Computed values

r2SCAN meta-GGA run on Ca8Y4Cu3O6N6 (Immm) finished: density = 4.46 g/cm³, energy above competing phases = 67 meV/atom, cohesive energy = 5.45 eV/atom, states at Fermi level = 0.15 per eV per atom